Computed values

Ge dangling bond (backed by two Ge and one O) with added OH near the interface of SiO2 on Ge(001), 0.6 Å into the Ge from interface 1 / r²SCAN (remark: one site in one model; shallow levels aren't counted; a lower structure may be missing) / charge state of lowest formation energy over the whole Ge band gap 0.00 e
a Ge dangling bond (backed by three O) with P in place of the Ge near the interface of nitrided GeO2 on Ge(001), 5.1 Å into the amorphous GeO2 from interface 1 / HSE (remark: one site in one model; shallow levels aren't counted) / charge state of lowest formation energy over the whole Ge band gap 0.00 e